Calculated properties

crystal & system & method & remark & Eb (>0 bound) vs. interstitial F at 8.6 Å in Si₀.₂₅Ge₀.₇₅, EF = E_VBM(Si₀.₂₅Ge₀.₇₅) [eV] & energy to release F into an interstitial site 8.6 Å into Si₀.₂₅Ge₀.₇₅, Fermi level mid-gap in Si₀.₂₅Ge₀.₇₅ [eV] & binding energy (bound if positive) versus interstitial F at a depth of 8.6 Å in Si₀.₂₅Ge₀.₇₅, Fermi energy at the CBM of Si₀.₂₅Ge₀.₇₅ [eV] \\
\hline
Ge dangling bond (backed by two Ge and one Si) with added F near the interface of SiO2 on relaxed Si0.25Ge0.75(001) & 0.5 Å deep in Si₀.₂₅Ge₀.₇₅, measured from interface 2 & r2SCAN meta-GGA & one site in one model; the site was built around H, so may be tight; a lower structure may be missing; not checked against measurements & 2.04 & 1.71 & 1.23 \\